First-principles data

At the PBEsol level, a neutral Ta-on-Cu antisite in Rb2CuTaS4 (space group Fddd) (32-atom cell) shows a computed widest band gap in the vicinity of the Fermi level of 0.787 eV and a computed E_LUMO − E_HOMO of 0.787 eV.
At the r2SCAN level, ZrTaW₄ (space group P6₃mc, No. 186) shows a D(E) averaged from about 0.4 eV below to about 0.4 eV above E_F of 0.547 states/eV per atom and a mixing enthalpy with respect to P63/mmc TaW₂ and P63/mmc ZrW₂ of -7.948 meV per atom.
At the r2SCAN+D3(BJ)-ATM level, a neutral C-site vacancy (VC) in RbCuC₂ (space group P4₂/mmc, No. 131) (32-atom supercell) shows a net spin magnetic moment per cell of 2 μ_B and a largest atomic spin magnetic moment of 1.045 μ_B.
According to PBEsol+D3(BJ), a neutral F-site vacancy (VF) in BaPbF₆ (barium hexafluoroplumbate(IV)) (space group R3̄m, No. 166) (relative to the pure elements, supercell of 24 atoms) (remark: doubtful: it includes the strain energy of another functional's geometry) has a formation energy E_f of 3.0 eV.
According to r2SCAN, Pb₂O₃ (dilead trioxide) (space group R3̄, No. 148) (remark: doubtful: it relaxed to a cell whose proportions differ from the given one's by over 8%) has a computed E_g^dir of 2.409 eV.
According to r2SCAN+rVV10, the neutral O interstitial (Oᵢ) in Co₉B₂Ge₄ (space group I4̄2m, No. 121) (30-atom supercell) has a D(E) averaged from about 0.4 eV below to about 0.4 eV above E_F of 0.495 states/eV per atom, a spin polarisation of the electronic states near the Fermi level of -25.24 %, a net spin magnetic moment per cell of 14.96 μ_B and a largest atomic spin magnetic moment of 1.306 μ_B.
At the HSE06 level, SnSeTe(010) (space group Pnma, No. 62) (8.1 Å thick layer) shows an IP of 5.2 eV.
According to HSE06, Hg2Zn2SeTe3 (space group P1) has a computed VBM–CBM gap of 0.7 eV.
According to LDA, Cs₄In₂S₅ (space group P1̄, No. 2) has a computed widest band gap in the vicinity of the Fermi level of 2.002 eV and a computed E_LUMO − E_HOMO of 2.002 eV.
According to TASK, Na₂CdSiSe₄ (space group I4̄2m, No. 121) has a conduction-band effective mass of 0.50 mₑ.
At the r2SCAN level, a neutral Ag-on-Au antisite (AgAu) in Au₂AgAl (space group P4/mmm, No. 123) (32-atom supercell) shows an average nearest-neighbor outward relaxation at the defect site of -0.007 Å and a largest host-atom relaxation distance of 0.071 Å.
At the mBEEF level, Ba3Fe2O5Br2 (space group I213) (remark: not the ground state) shows a largest atomic spin magnetic moment of 4.038 μ_B.
According to PBEsol, Co₃PdNi (space group R3m, No. 160) has a D(E) averaged from about 0.2 eV below to about 0.2 eV above E_F of 1.138 states/eV per atom, a spin polarisation of the electronic states near the Fermi level of -70.64 % and a largest atomic spin magnetic moment of 1.801 μ_B.
According to HSE06, CaLaPTe (space group R3m, No. 160) has a computed widest band gap in the vicinity of the Fermi level of 1.385 eV and a computed E_LUMO − E_HOMO of 1.385 eV.
According to LDA, a Ga atom occupying a Si lattice site (GaSi) (site 1 of 4) in HfW₂TiSi₄ (space group Pm, No. 6) (1/16 substitution) (remark: doubtful: it includes the strain energy of another functional's geometry) has a substitution energy E_sub of 0.9 eV.
At the MS1 level, a neutral Ga-site vacancy (VGa) (site 4 of 4) in Ga₂BP₃ (space group P3m1, No. 156) (48-atom supercell) (remark: doubtful: the moment doesn't fit the electron count, so bands are partly filled on this k-mesh) shows a computed widest band gap in the vicinity of the Fermi level of 0.532 eV and a computed E_LUMO − E_HOMO of 0.000 eV.